Calculated properties

cubic SrTiO3 (Pm-3m) containing 1.0×10²¹ cm⁻³ substitutional Si on Ti sites (6.25% site fraction), periodic array of neutral dopants, at the undoped r2SCAN lattice, no spin-orbit coupling
functional: LAK on r2SCAN geometries
remark: not checked against measurements
CB group velocity divided by that of the pristine host, corrected for supercell folding and taken at the level one electron per impurity atom would reach: 0.97
Bloch spectral weight of the unfolded CB where EF would lie if each dopant donated one electron: 86 %
Si contribution to the conduction band at the energy reached by filling it with one electron per dopant: 0.1 %
projected weight of the undoped conduction band on the atom to be replaced, at the level one electron per dopant would reach: 6.1 %

clean cobalt (0001) surface, ordered monolayer of the carboxylic acid C7HF5O2 (R-COOH → RCOO* + ½ H2, R = pentafluorophenyl), 3.81 molecules per nm², 2 per cell
functional: optB88-vdW on rev-vdW-DF2 geometries
remark: not checked against measurements; noisy by about 0.05 eV
WF of the uncoated surface: 5.24 eV

amorphous In-Ga-Zn oxide (In:Ga:Zn = 2:1:3), O atom (neighbours Zn at 2.10 Å (which has 5 O), In at 2.19 Å (5 O), In at 2.21 Å (5 O), In at 2.48 Å (6 O), In at 2.53 Å (6 O)), defect-free, quenched sample 7, 1 eV broadening, energy scale calibrated to ZnO's measured peak
functional: r2SCAN with half a core hole
remark: not checked against measurements; a learned potential made the glass
cross section at the 1st of 2 maxima in the O K-edge NEXAFS spectrum: 1.11 Mb
O K-edge XAS peak cross-section (peak 2 of 2): 0.89 Mb

wet-chemical step in which aqueous OH⁻ breaks the Si-Br bond on post-halogen-etch silicon (modeled as the cluster Si(SiH3)3-Br), 1 further explicit water, etchant at 1 mol/L, direct path with no adduct
functional: PBE0-D3(BJ)/SMD//B3LYP-D4
remark: this method missed its lab check; rough, as its top isn't a saddle; with so few waters the barrier may be far off
overall free-energy barrier ΔG‡ (25 °C, largest climb from the reactants or any earlier minimum): 33.8 kJ mol⁻¹
log10 of the reaction rate per bond in 1/s from the Eyring equation at 25 °C with 1 M etchant: 6.9